{"compound": "C6H8ClN3O2", "space_group": "P21/c", "method": "DFT (r2SCAN)", "r2SCAN band gap without spin-orbit coupling [eV]": 2.57}
{"compound": "Ag2Ba5N2", "space_group": "C2/m, monoclinic", "method": "r2SCAN+rVV10", "ħω_p [eV]": 1.57, "vF,rms [×10⁵ m/s]": 3.80, "figure of merit ρ0λ [×10⁻¹⁶ Ω m²]": 79.8, "lowest plasma frequency ωp [eV]": 1.38, "ωp,max [eV]": 1.83, "product of resistivity and electron mean free path along the most favourable axis [×10⁻¹⁶ Ω m²]": 62.9}
{"compound": "Al2NiTa3N", "space_group": "Fd-3m, cubic", "method": "DFT (r2SCAN)", "unsigned quadrupole coupling constant (QCC) of Ni [MHz]": 4.62, "highest zero-field quadrupole resonance frequency of the Ni nuclei [MHz]": 2.31, "EFG Vzz (Al) [×10²¹ V/m²]": 0.32, "electric field gradient asymmetry η at the aluminum nucleus": 0.00, "unsigned quadrupole coupling constant (QCC) of Al [MHz]": 1.14, "highest zero-field quadrupole resonance frequency of the Al nuclei [MHz]": 0.342}
{"compound": "Al4Pt4Sr3", "space_group": "Cmcm, orthorhombic", "method": "DFT (r2SCAN)", "ratio of absorption cross-section to particle volume for a small sphere suspended in water at wavelengths of 400 to 700 nm [μm²/μm³]": 26, "ratio of absorption cross-section to particle volume for a small sphere suspended in water at wavelengths of 700 to 1350 nm [μm²/μm³]": 5.6}